DFT results

CdHgS2 (R3m), P substituting for S (next to 3 Cd and 1 Hg), 1 in 14
functional: r²SCAN
substitution energy E_sub: 2.21 eV

MgCd₅S₅Se(10-10) surface (P31m, trigonal), 12.4 Å film
functional: r²SCAN
ionization potential (IP): 6.37 eV

Bi-I
functional: r²SCAN
near-Fermi-level density of states (DOS, window half-width ≈ 0.2 eV): 0.071 states/eV per atom

ordered W₀.₅Mo₀.₅Te₂ (C2/m, monoclinic), freestanding sheet, 2 layers
functional: PBE0@PBE
ionization potential (IP): 5.20 eV

ZnCdO2 (P4/mmm)
functional: GGA-PBEsol
near-Fermi-level density of states (DOS, window half-width ≈ 0.2 eV): 0.121 states/eV per atom

scheelite-type WPbO₄
functional: GGA-PBE
lattice parameter a: 5.539 Å
unit-cell edge length c: 12.27 Å
ρ_calc: 8.031 g/cc
mean distance to the closest neighbouring atom: 1.942 Å
minimum interatomic distance: 1.800 Å
expt.: a = 5.46, c = 12.05 Å (stolzite), density = 8.28 g/cm³ (tetragonal)

LaScNb2O8 (I-4)
functional: GGA-PBEsol
volume: 12.2 Å3/atom

Cd₃ZnMg₂O₆ (Cm, monoclinic)
functional: SevenNet-l3i5 (machine-learned potential)
G_VRH: 29.90 GPa
Young's modulus (Voigt–Reuss–Hill average): 81.93 GPa
frequency of the highest optical mode at Γ in the computed cell: 533.8 cm-1
MgZn₂O₃–MgCd₂O₃ mixing energy (Cm endmembers as reference): -4.056 meV atom⁻¹

1T-SnSe2 (P-3m1), sheet, 1 layer
functional: HSE06@PBE
ionization potential (IP): 6.42 eV

alpha-cristobalite SiO₂(001) surface, 7.1 Å film
functional: LDA
electron affinity: 4.96 eV
expt.: SiO2 (phase not stated): electron affinity = 0.9 eV

CoNiGe2 (Pmn21)
functional: RPBE
near-Fermi-level density of states (DOS, window half-width ≈ 0.2 eV): 0.396 states/eV per atom

In₃PSb₂(11-20) surface (P3m1, trigonal), 4.5 Å film
functional: GGA-PBEsol
electron affinity: 3.72 eV

Ga₂InPSb₂(100) surface (I-4m2, tetragonal), 8.5 Å film
functional: HSE06
ionization potential (IP): 4.81 eV

GaCu₂Sr(11-20) surface (R-3m, rhombohedral), 4.2 Å film
functional: r²SCAN
near-Fermi-level density of states (DOS, window half-width ≈ 0.2 eV): 0.826 states/eV per atom

cubic ReO₃
functional: r²SCAN+rVV10
remark: doubtful
near-Fermi-level density of states (DOS, window half-width ≈ 0.4 eV): 0.277 states/eV per atom

LaNaOSe (R3m, rhombohedral)
functional: MACE-MPA-0 (machine-learned potential)
volume: 22.1 Å3/atom

SnTiMg₂O₆ (R3, rhombohedral)
functional: mBJ
harmonic average of the effective mass of holes over crystal directions: 2.071 m0

Sc₂BAlN₄ (P3m1, trigonal)
functional: GGA-PBEsol
lattice parameter a: 3.193 Å
unit-cell edge length c: 10.16 Å
ρ_calc: 3.399 g/cc
mean distance to the closest neighbouring atom: 1.835 Å
mean B–neighbor distance (4 nearest neighbors): 1.797 Å

Al2NP (R3m), (11-20) surface, 3.5 Å film
functional: vdW-DF
ionization potential (IP): 5.87 eV

ordered Si₀.₅Ge₀.₅O₂ (C222₁, orthorhombic)
functional: GGA-PBEsol
electron effective mass m*: 0.54 m0

WNbO₄(100) surface (I-4m2, tetragonal), 4.0 Å film
functional: PET-OMAD-S (machine-learned potential)
surface energy per unit area: 1.05 J m-2

BaCaPd4As4 (I4/mmm)
functional: GGA-PBEsol
volume: 19.9 Å3/atom

ordered AlTe₀.₅Se₀.₅, I at the Te position in a sheet, 1 in 9
functional: GGA-PBE
remark: doubtful
workfunction: 3.67 eV

CdZn3S3Te (P3m1), Se substituting for Te, 1 in 4
functional: r²SCAN
lattice parameter a: 3.999 Å
unit-cell edge length c: 13.19 Å
⟨d⟩ from the doped site to its 4 NNs: 2.450 Å
lattice volume change on a per-atom basis: -1.556 %